Crystal & Symmetry & Case & Method & Remark & Result \\
\hline
a-ZrO2/a-Al2O3 stack & - & O atom (bonded to 3 Zr at 2.00 to 2.10 Å; 2.5 Å from the defect's centre; 1.5 Å into the amorphous ZrO2 from the interface) at an O vacancy (charge 0; 1.9 Å into the amorphous ZrO2 from the interface) in a stack & r2SCAN ΔSCF on HSE06 geometries & atoms' shifts narrowly missed their lab check; one small model of the interface & core-level O 1s binding-energy shift (relative to the mean line inside the amorphous ZrO2 without the defect) 0.25 eV \\
antipolar orthorhombic (Pbca) Hf0.5Zr0.5O2 with Y on 12.5% of the cation sites and compensating vacancies on 3.12% of the O sites & - & clamped to the polar phase's (111) plane at 0% biaxial strain, in its own lowest orientation, one quasi-random Hf14Zr14Y4O62 cell & r2SCAN+rVV10 & - & mean Bader charge of Y 2.25 e; mean Bader charge of Hf 2.72 e; mean Bader charge of Zr 2.68 e; mean Bader charge of O -1.36 e \\
wurtzite GaN & P63mc & P on N's site next to interstitial H, net spin 1 μB at charge 0 and 0 μB at charge -1, in a metastable form at charge 0 & HSE06 & one charge is never the lowest (negative U); such energies were too low in their lab check & vertical emission energy if radiative (electron capture at charge 0) 0.52 eV; vertical photoionization energy (electron release from charge -1) 2.10 eV; vertical emission energy if radiative (hole capture at charge -1) 1.11 eV; vertical photoionization energy (hole release from charge 0) 2.69 eV \\
freestanding Hf0.5Zr0.5O2 membrane with (001) faces and 6 cation layers, derived from the polar oIII polymorph (Pca2_1) & - & c polar axis, Hf and Zr ordered in alternate planes, 1×2 lateral cell, 2 pairs of OH⁻ (positive face) and H⁺ (negative face), 2 Dy at Hf sites plus 1 O vacancy per 53 Å² cell, dopants in the surface cation layer of the positive face & one-shot HSE06 on r2SCAN+rVV10 orbitals and geometries & the same calculation in r2SCAN+rVV10 missed its lab check; includes a lasting rearrangement of the host; includes the doped film's leaving its phase with the dopants in the middle; includes a move of the O vacancy to the surface with the dopants in the middle & segregation energy from the film's middle (negative if favorable) 0.334 eV per Dy \\
H-terminated Ge(100)-(2×1) with one H per dimer atom & - & reaction Ge-H* + SiH2Cl2 → Ge-SiH2Cl* + HCl (ligand exchange on a hydrogen-ended surface), in-plane supercell area 1.28 nm² & r2SCAN+rVV10 & not checked against measurements & adsorption energy before reaction (negative if bound) -0.29 eV; reaction energy (from the separated reactants to the separated products) 0.52 eV; reaction energy (from the separated reactants to the adsorbed products, before desorption) 0.28 eV; desorption energy of the gaseous product 0.24 eV \\
2H-phase MoTe2 (P63/mmc) with 6.25% substitution of F for Te (dopant density 1.6×10²¹ cm⁻³) & - & bulk layered crystal, periodic neutral dopants, undoped r2SCAN+rVV10 lattice, site symmetry 3m, no SOC & HSE06 on r2SCAN+rVV10 geometries & not checked against measurements; another form is close in energy, and other methods may prefer it & shift on doping of the lowest level into which the conduction band edge splits (minority spin) -1.147 eV; spectral weight of the lowest level into which the conduction band edge splits (minority spin) 11 %; shift on doping of the second-lowest level into which the conduction band edge splits (minority spin) 0.286 eV; spectral weight of the second-lowest level into which the conduction band edge splits (minority spin) 57 %; shift on doping of the third-lowest level into which the conduction band edge splits (minority spin) 0.576 eV; spectral weight of the third-lowest level into which the conduction band edge splits (minority spin) 7 % \\
monoclinic zirconium dioxide & P2_1/c, monoclinic & Cl–N defect pair (Cl_O–N_O), charge +1, spin 1/2, on the O site with 3 Zr at a mean 2.09 Å and the O site with 3 Zr at a mean 2.09 Å, about C1 symmetry, nucleus: Zr with 6 O at 2.06 to 2.30 Å and 1 N at 2.16 Å, 2.16 Å from the atom with the most spin & PBEsol on HSE06 geometries & this charge is never the stable one; the isotropic part is numerically unsure by about 3 MHz; the isotropic part lacks core polarization & isotropic ⁹¹Zr hyperfine coupling a 10.2 MHz \\
gas-phase dissociative ionization e⁻ + Ru(CO)(tBu-dad) → Ru(CO)⁺ + tBu-dad + 2 e⁻ & - & tBu-dad: 1,4-di-tert-butyl-1,4-diazabutadiene & B2GP-PLYP-D3(BJ)//ωB97X-D3(BJ) & not checked against measurements; a ground state's spin is unsure & thermochemical threshold energy at 0 K 10.88 eV \\
a-In–Ga–Zn–O with cation ratio In:Ga:Zn = 2:3:1 & - & Ga atom (bonded to 4 O at 1.82 to 1.87 Å), pristine structure from quench run 6 & LAK on r2SCAN geometries & such values missed their lab check; a learned potential made the glass & quadrupole coupling C_Q of ⁷¹Ga 12.0 MHz \\
tetragonal (P42/nmc) ZrO2 co-doped with Y on 3.12% and Gd on 3.12% of the cation sites, with compensating vacancies on 1.56% of the O sites & - & zero external stress, random alloy modelled by one Zr30YGdO63 SQS & r2SCAN+rVV10 & not checked against measurements & shortest edge of the pseudocubic cell 5.100 Å; middle edge of the pseudocubic cell 5.107 Å; longest edge of the pseudocubic cell 5.184 Å \\
isolated O adatom on Nb(100) & - & - & RPBE & not checked against measurements & adsorption energy from the free atom (negative if bound) -7.320 eV \\
hydroxylated α-Al2O3(0001) with a bridging OH density of 15.3 nm⁻² & - & band of the Al-O stretch of OH bonded to two Al (mixed with the bend of OH bonded to two Al; one mode per cell) at the reacting site after the step O-H* + SiPh(OMe)3 → O-SiPh(OMe)2* + MeOH, 1.4 nm² per periodic cell & GGA-PBEsol & not checked against measurements; the product may have lower forms; less sure, as it couples to atoms that were held & infrared intensity (per cell, field normal to the surface) 4.3 km/mol \\